Simulation summary

[DFT (LDA)] monoclinic Tl2CuMnCl6 in #12, up-up-down spin configuration: net magnetic moment = 0.13 μB per atom
[DFT (LDA)] FePt2Ga in P4/mmm: lowest optical phonon at the zone centre (negative if imaginary) = 51.67 cm⁻¹